Calculated properties

[DFT (PBE)] HZO [Pban] (remark: doubtful): average distance d_avg from Zr to the 4 nearest atoms = 2.087 Å
[DFT (PBEsol)] HfZrSn2Se8 [C2]: average distance d_avg from Zr to the 4 nearest atoms = 2.534 Å, average distance d_avg from Hf to the 4 nearest atoms = 2.517 Å